formula & space group & method & specific heat capacity at constant volume c$_V$ (T = 298 K) [kJ/(kg K)] \\
\hline
Ga$_2$GeO$_4$F$_2$ & Pnma & DFT-r2SCAN & 0.528 \\
η-uranium trioxide & - & DFT-r2SCAN & 0.276 \\
Ba$_2$Cu$_3$VS$_6$ & C2/c & DFT-r2SCAN & 0.387 \\
Ba$_2$CaMgAl$_2$F$_{14}$ & C2/c & DFT-r2SCAN & 0.620 \\
GaBF$_4$ & Pnma & DFT-r2SCAN & 0.700 \\
CaCl2-type calcium bromide & - & r2SCAN+rVV10 & 0.361 \\
Nd$_4$Si$_3$S$_{12}$ & R3c & DFT-r2SCAN & 0.395 \\
InAlTeO6 & P-31c & DFT-r2SCAN & 0.427 \\
LiCrCl4 & Imma & r2SCAN+U & 0.676 \\
K$_2$LiCdCl$_5$ & Cmc2$_1$ & r2SCAN+rVV10 & 0.565 \\
KCuTe & P6$_3$/mmc & r2SCAN+rVV10 & 0.316 \\
Ba$_2$YF$_7$ & P2$_1$/c & DFT-r2SCAN & 0.452 \\